With DFT-r2SCAN, we obtain for Au₄Pd₃Zr₂ (space group C2/m) a CIELAB lightness of 76, a color coordinate a* of 1, a b* (CIELAB color) of -1 and a chroma C* of 1. Calculations on Y2SnP (space group R-3m) with r2SCAN+rVV10 yield a CIELAB lightness of 70, a color coordinate a* of 7, a b* (CIELAB color) of -1 and a chroma C* of 7. Calculations on Cu₅PtPd₂ (space group I4/mmm) with DFT-r2SCAN yield a CIELAB lightness of 84, a color coordinate a* of 0.00, a b* (CIELAB color) of 7 and a chroma C* of 7. With DFT-r2SCAN, we obtain for AlPt₂Pd₃ (space group Cmmm) a CIELAB lightness of 85, a color coordinate a* of 1, a b* (CIELAB color) of 4 and a chroma C* of 4. With DFT-r2SCAN, we obtain for AlAg₂Mg₃ (space group Fd3̄m) a CIELAB lightness of 91, a color coordinate a* of 0.00, a b* (CIELAB color) of 3 and a chroma C* of 3. With DFT-r2SCAN, we obtain for V3Cr2Ga (space group P4/mmm) a CIELAB lightness of 79, a color coordinate a* of -3, a b* (CIELAB color) of -2 and a chroma C* of 4. With DFT-r2SCAN, we obtain for Mg₂BaGe (space group P4/nmm) a CIELAB lightness of 76, a color coordinate a* of -1, a b* (CIELAB color) of -2 and a chroma C* of 3. With DFT-r2SCAN, we obtain for Pt₂Ge₃ (space group P2₁/m) a CIELAB lightness of 79, a color coordinate a* of 1, a b* (CIELAB color) of 2 and a chroma C* of 2. With r2SCAN+rVV10, we obtain for Bi₅YLa₃ (space group P6₃/mcm) a CIELAB lightness of 76, a color coordinate a* of -2, a b* (CIELAB color) of 3 and a chroma C* of 4. Calculations on AlPrSi₂ (space group P3̄m1) with DFT-r2SCAN yield a CIELAB lightness of 76, a color coordinate a* of 1, a b* (CIELAB color) of 2 and a chroma C* of 3. Calculations on Y3Ir2Sn4 (space group C2/m) with DFT-r2SCAN yield a CIELAB lightness of 75, a color coordinate a* of 0.00, a b* (CIELAB color) of 2 and a chroma C* of 2. With DFT-r2SCAN, we obtain for Y2Au3Si (space group Fmmm) a CIELAB lightness of 76, a color coordinate a* of 0.00, a b* (CIELAB color) of 13 and a chroma C* of 13. With DFT-r2SCAN, we obtain for Ga₂Pt₂Y (space group I4/mmm) a CIELAB lightness of 82, a color coordinate a* of 6, a b* (CIELAB color) of 27 and a chroma C* of 27. Calculations on Hf3C2P (space group P63/mmc) with DFT-r2SCAN yield a CIELAB lightness of 77, a color coordinate a* of -9, a b* (CIELAB color) of 6 and a chroma C* of 11. Calculations on IrRuSrB₂ (space group I4̄m2) with DFT-r2SCAN yield a CIELAB lightness of 66, a color coordinate a* of -3, a b* (CIELAB color) of 5 and a chroma C* of 6. With DFT-r2SCAN, we obtain for InZnYLa (space group F4̄3m) a CIELAB lightness of 80, a color coordinate a* of 0.00, a b* (CIELAB color) of -1 and a chroma C* of 1. Calculations on InYCa (space group P6₃/mmc) with DFT-r2SCAN yield a CIELAB lightness of 77, a color coordinate a* of 8, a b* (CIELAB color) of 7 and a chroma C* of 10. Calculations on Ga₆In₅ (space group C2/m) with DFT-r2SCAN yield a CIELAB lightness of 94, a color coordinate a* of 0.00, a b* (CIELAB color) of -1 and a chroma C* of 1. Calculations on Au₆Ge₂Sb (space group C2/m) with DFT-r2SCAN yield a CIELAB lightness of 92, a color coordinate a* of -1, a b* (CIELAB color) of 2 and a chroma C* of 2. With DFT-r2SCAN, we obtain for AlMoRu₂ (space group P4/mmm) a CIELAB lightness of 80, a color coordinate a* of 0.00, a b* (CIELAB color) of 1 and a chroma C* of 1. With r2SCAN+rVV10, we obtain for InBiS₂ (space group P2₁/m) a CIELAB lightness of 67, a color coordinate a* of -1, a b* (CIELAB color) of -2 and a chroma C* of 2. Calculations on Ti₁₀Sb₇ (space group P3̄1m) with DFT-r2SCAN yield a CIELAB lightness of 73, a color coordinate a* of 1, a b* (CIELAB color) of 6 and a chroma C* of 6. Calculations on GaZn₇ (space group I4/mmm) with DFT-r2SCAN yield a CIELAB lightness of 95, a color coordinate a* of 4, a b* (CIELAB color) of 7 and a chroma C* of 8. With DFT-r2SCAN, we obtain for CrLaAsO (space group P4/nmm) a CIELAB lightness of 58, a color coordinate a* of 2, a b* (CIELAB color) of -3 and a chroma C* of 4.